Simulation summary

[rev-vdW-DF2] Mo(NH2)(HI)I adsorbate on the mixed molybdenum/nitrogen termination of beta-Mo2N(001) (remark: some starts fell apart, so it may be short-lived): shortest bond between an Mo atom of the adsorbate and an Mo atom of the surface = 2.27 Å, closest I(ads)–Mo(surf) contact = 2.81 Å, closest N(ads)–Mo(surf) contact = 2.14 Å, max. Mo-I bond length (adsorbate) = 2.87 Å, internal I-H bond length of the adsorbate = 1.70 Å, internal Mo-N bond length of the adsorbate = 2.11 Å
[rev-vdW-DF2] Mo(CH2CCH2)Cp(CO)2 adsorbed on Mo(321): shortest bond between an Mo atom of the adsorbate and an Mo atom of the surface = 2.83 Å, closest C(ads)–Mo(surf) contact = 2.14 Å, closest H(ads)–Mo(surf) contact = 2.04 Å, closest O(ads)–Mo(surf) contact = 2.15 Å, max. Mo-C bond length (adsorbate) = 2.38 Å, d_max(C-C) within the adsorbate = 1.50 Å